Calculated properties

At the LAK on r2SCAN geometries level, an O atom (bonded to 2 In and 2 Ga; 2.64 Å from the defect) at an O vacancy (charge +2; the missing O was bonded to 2 In and 2 Ga; nearest metals Ga at 2.2 Å, Ga at 2.3 Å, In at 2.3 Å, In at 2.4 Å and Ga at 3.6 Å) in amorphous In-Ga oxide (In:Ga = 3:1) (remark: such values missed their lab check; a learned potential made the glass) shows a ¹⁷O quadrupole coupling C_Q (eQV_zz/h) of 1.10 MHz.

At the r2SCAN ΔSCF on r2SCAN+rVV10 geometries level, an F atom (in C5HF6O2; bonded to C; one of 6 alike) of reacted hexafluoroacetylacetone (enol) (split into C5HF6O2 (on Hf) and H (on O)) on hydroxyl-covered m-HfO2(-111) with terminal OH at 2.3/nm², bridging OH at 2.3/nm² and H2O at 2.3/nm² (adsorption density 0.76 nm⁻²) (remark: its lab check passed, but had no case like this; other products may be lower) shows a F 1s core-level binding energy (CLBE, from the surface's pre-adsorption vacuum level, aligned to one measured peak) of 693.33 eV.

At the DFT-HSE06 level, Li on Ga's site in zinc-blende GaSb (F-43m) shows a r_min(Li–Sb), charge state q = -1 of 2.56 angstrom, a Li off-site displacement, q = -1 of 0.20 angstrom, a r_min(Li–Sb), charge state q = -2 of 2.53 angstrom and a Li off-site displacement, q = -2 of 0.19 angstrom.

According to HSE06 at r2SCAN's lattice, Li on Ga's site next to Si on Ga's site in β-Ga2O3 (C2/m) (charge 0, at a 4-fold site of Ga, C1 symmetry, local vibrational mode: the 2nd highest of 3, mainly a stretch of O-Si) (remark: its lab check passed, but had no case like this) has a harmonic vibrational frequency of 870 1/cm.

According to r2SCAN+rVV10, 4-atom Co cluster supported on α-cristobalite SiO2(101) with a single-silanol density of 4.9 nm⁻² (adsorption only, no surface reaction) (remark: this method missed its lab check; may include a change of the surface itself; rests on an intact structure that is metastable against reacting with the surface; the flat form isn't level) has an energy difference between heaped or upright and flat-lying structures (former minus latter) of -0.29 eV.

At the r2SCAN with semicore states level, an O atom (bonded to 2 Ga and 1 Zn at 1.83 to 2.03 Å) (the higher in coupling of 2 such) in amorphous Ga-Zn oxide (Ga:Zn = 1:1) (defect-free, quenched sample 6) (remark: such values missed their lab check; a learned potential made the glass) shows a ¹⁷O quadrupole coupling C_Q (eQV_zz/h) of 5.18 MHz.

At the HSE06 on r2SCAN geometries level, the recoil ejection of ZrF from the surface of ZrO2(-111) (monoclinic), bare then modified, O ⟶ 2 F at 6.8 nm⁻² (kick away from the surface along its normal, on ZrF as a whole incl. bridging ligands, 4 Zr-O, 3 Zr-F and 1 F-Zr anchoring bonds, Zr 2.95 Å below the topmost atom, 1.33 nm² cell, 0 K) (remark: not checked against measurements) shows a frozen-fragment dissociation energy for loss of neutral ZrF of 19.99 eV.

According to r2SCAN+rVV10, lithium and hafnium co-doped GaN, rocksalt phase, at 4.17% and 8.33% of the cation sites, respectively (unstressed, disorder represented by a single Ga42Hf4Li2N48 quasirandom cell) (remark: this method missed its lab check) has an energy difference from the wurtzite phase, E − E_wurtzite of 668.0 meV per formula unit.

According to DFT-HSE06, interstitial H in zinc-blende ZnS (F-43m) (net spin 1 μB at charge 0 and 0 μB at charge -1) (remark: one charge is never the lowest (negative U)) has a mass-weighted structural difference ΔQ = (Σ m_i ΔR_i²)^½ between charge states 0 and -1 of 5.73 amu^½ Å and a peak atomic displacement for the 0/-1 charge-state pair of 0.43 angstrom.

According to ωB97X-D3(BJ), the reactant complex of the gas-phase ligand exchange Cu(acac)2 + Al(CH3)3 → Cu(acac)(CH3) + Al(acac)(CH3)2 (doublet; acac: acetylacetonate) has a Cu–O distance (bond broken in the reaction) of 1.96 angstrom, a Mayer bond order (MBO) of the Cu–O bond cleaved during the reaction of 0.95, an Al–C distance (bond broken in the reaction) of 2.00 angstrom, a Mayer bond order (MBO) of the Al–C bond cleaved during the reaction of 0.97, a Cu–C distance (bond formed in the reaction) of 2.70 angstrom and a Mayer bond order for the copper–carbon bond established in the course of the reaction of 0.09.

At the DFT-r2SCAN level, Cu substituting for Ti at the Σ13 (510)[001] symmetric tilt grain boundary in rock-salt TiN (substituting for Ti 1.0 Å from the boundary plane, one solute atom per 0.91 nm²) (remark: not checked against measurements) shows an energy change on moving the solute from a substitutional site in bulk TiN to the segregation site of -0.73 eV.

According to r2SCAN with half a core hole, an O atom (of a hydroxyl; neighbours In at 2.20 Å (which has 5 O), Zn at 2.27 Å (4 O), In at 2.49 Å (6 O); H at 0.977 Å; 0.98 Å from the defect) at interstitial H (charge +1; as a hydroxyl; nearest metals Zn at 2.6 Å, In at 2.6 Å, In at 2.6 Å, Zn at 3.0 Å and Ga at 3.0 Å) in amorphous indium gallium zinc oxide with an atomic ratio of In:Ga:Zn = 2:1:1 (smeared by 1 eV, energy axis anchored to the peak position measured for ZnO) (remark: not checked against measurements; a learned potential made the glass) has a maximum cross section σ_max of the sole O K-edge absorption peak of 1.35 Mb.

At the r2SCAN with HSE06 band edges level, W on Al's site in MgAl2O4 spinel (Fd-3m) (remark: spin-orbit coupling matters here, and is left out; less sure for a partly filled d or f shell; the host's gap may be too narrow) shows a (2+/+) defect level above the top of the valence band of 2.95 eV, a (2+/+) defect level below the bottom of the conduction band of 4.23 eV, a (+/0) defect level above the top of the valence band of 4.05 eV, a (+/0) defect level below the bottom of the conduction band of 3.14 eV, a (0/-) defect level above the top of the valence band of 6.69 eV and a (0/-) defect level below the bottom of the conduction band of 0.49 eV.

According to DFT-r2SCAN, the Al_Ga–N_i complex in wurtzite GaN (charge +1, Cs symmetry, atom: the defect's Al, with 4 N as neighbours) has a single-atom spring constant k_max along the stiffest direction with all other atoms clamped of 25.8 eV/Å², a self-force constant along the middle principal axis with the rest of the lattice frozen of 23.9 eV/Å² and an on-site force constant along the softest direction (all other atoms fixed) of 18.5 eV/Å².

According to rev-vdW-DF2 on r2SCAN+rVV10 geometries, the reaction Al-N + H2S → Al-SH + H-N of one molecule with one Al-N bond in non-crystalline AlN (one site picked for a low TS, d(Al–N) = 1.84 Å, CN(attacked Al) = 4 N, CN(leaving N) = 4 Al, ∠Al–N–Al = 87°, 119°, 125° to the bond) (remark: not checked against measurements; a learned potential made the glass; other bonds change too; the search is unsure in glasses with a metal) has an energy of the pre-reaction complex relative to the gas-phase molecule and the bare glass of 1.25 eV.

At the optB88-vdW on rev-vdW-DF2 geometries level, an ordered monolayer of the amine C12H27N (R-NH2 → RNH2*, R = dodecyl) on unfunctionalized NiAl(110) (remark: not checked against measurements; a small difference, which magnifies errors) shows a ΔE_rxn per additional molecule for a coverage change from 3.46 to 4.33 nm⁻² (exothermic if negative) of -1.9 eV.

According to optB86b-vdW on r2SCAN geometries, Os migration by the vacancy mechanism in OsAl (Pm-3m) (self-diffusion, rich limits set by the pure elements or spontaneous vacancies, ignoring other compounds) (remark: the same calculation in r2SCAN missed its lab check; an upper bound; diffusion in real samples may be far faster) has a diffusion activation energy at the equilibrium vacancy concentration under Os-rich conditions of 4.15 eV and a diffusion activation energy at the equilibrium vacancy concentration under Al-rich conditions of 3.41 eV.

According to PBEsol on r2SCAN+rVV10 geometries, an unsupported 6-cation-layer ZrO2 (101) slab cleaved from the tetragonal P42/nmc phase (Miller indices referred to a 3.6 × 3.6 × 5.2 Å cell, clean surfaces, 2 Ga substituting for Zr and 1 O vacancy per 45 Å² cell, dopants in the central layers) (remark: not checked against measurements; the doped film is only metastable) has a solution energy per Ga from beta-Ga2O3, precipitating monoclinic ZrO2 of 0.833 eV per Ga and a magnitude of the doping-induced change in the vacuum-level step of 0.06 eV.

At the DFT-PBEsol level, the palladium impurity atom on the (111) facet of Cu (Fm-3m) (stepped (557) surface, no reconstruction, 12.4 Å wide terraces, close-packed A steps decorated with one Pd adatom every 7.6 Å) (remark: converged only to about 0.04 eV) shows a WF shift vs. the pristine surface of 0.00 eV.

According to RPBE, W self-diffusion along the coincidence interface of W(001) with TiN(001) (8:9 lattice match, 45° rotation, strains of -0.2% and -0.2% in TiN) (remark: the same calculation in r2SCAN missed its lab check; an idealized interface; may depend on the cell's width) has a W self-interstitial migration energy along [010] of 2.55 eV and a W self-interstitial migration energy along [-100] of 2.55 eV.

At the optB88-vdW//rev-vdW-DF2 level, the fragmentation of surface-bound Ti(cyclo[CCHCHCHCH]) into Ti and cyclo[CCHCHCHCH] adsorbates on the (0001) face of Ti5Si3 (Si/Ti-terminated) (remark: this method puts whole depositions too far uphill; the program warned about an electronic state) shows a reaction energy with each species adsorbed separately of 0.36 eV.

According to LAK on r2SCAN geometries, an O atom (bonded to 3 Ga; 2.36 Å from the defect) at an O vacancy (charge +2; the missing O was bonded to 1 In and 2 Ga; nearest metals In at 1.9 Å, Ga at 2.0 Å, Ga at 2.6 Å, Ga at 2.7 Å and In at 3.3 Å) in In-Ga-O in the amorphous phase (In:Ga at. ratio 1:5) (remark: such values missed their lab check; a learned potential made the glass; includes a lasting rearrangement of the glass) has a ¹⁷O quadrupole coupling C_Q (eQV_zz/h) of 6.49 MHz.

At the HSE06 on r2SCAN geometries level, an In atom (bonded to 6 O; 3.60 Å from the defect) at an O vacancy (charge 0; the missing O was bonded to 2 In and 2 Zn; nearest metals In at 1.7 Å, In at 2.0 Å, Zn at 2.1 Å, Zn at 2.5 Å and In at 3.6 Å) in In-Zn-O in the amorphous phase (In:Zn at. ratio 1:1) (remark: such values missed their lab check, which had only other elements; a learned potential made the glass) shows a C_Q (e²qQ/h) of ¹¹⁵In of -212 MHz.

According to RPBE ΔSCF on r2SCAN+rVV10 geometries, an F atom (bonded to Ta; 3.1 Å above the adsorbate-free surface's top heavy atom; one of 2 alike) of intact adsorbed TaF5 on bare Ir(111) surface (adsorption density 0.98 nm⁻²) (remark: its lab check passed, but had no case like this) has a F 1s binding energy (referenced to the Fermi level, calibrated to one measured line) of 684.42 eV.